r²SCAN run on tetragonal V7Si(100) (I4/mmm, No. 139), 8.4-Å-thick slab finished: workfunction = 4.61 eV